Calculated properties

Q: What does r2SCAN on r2SCAN+rVV10 geometries give for a vacuum-separated HfO$_2$ (101) slab containing 8 cation planes and constructed from the non-centrosymmetric orthorhombic structure (space group Pca2_1) (c as polar axis, peroxo groups on both surfaces from 3 additional O per 36 Å² on each) (remark: not checked against measurements)?
A: The bulk energy of the parent phase with respect to monoclinic P21/c bulk is 61.7 meV per cation.

Task: estimate the PBEsol on r2SCAN+rVV10 geometries result for a free-standing (201) slab of antipolar orthorhombic (Pbca) ZrO$_2$ with 5 cation layers (indexing cell: 10.1 × 5.3 × 5.1 Å, adsorbates: none) (remark: not checked against measurements).
Answer: bulk energy of the parent phase with respect to monoclinic P21/c bulk 41.0 meV per cation

Task: estimate the one-shot HSE06 on r2SCAN+rVV10 orbitals and geometries result for an isolated slab with 6 metal-atom layers built from bulk P42/nmc Hf$_{0.5}$Zr$_{0.5}$O$_2$ in the (110) orientation (Miller indices referred to a 3.6 × 3.6 × 5.2 Å cell, alternating Hf and Zr planes, 1 O adsorbed as peroxide per 26 Å² cell on each surface) (remark: not checked against measurements).
Answer: bulk energy of the parent phase with respect to monoclinic P21/c bulk 125.9 meV per cation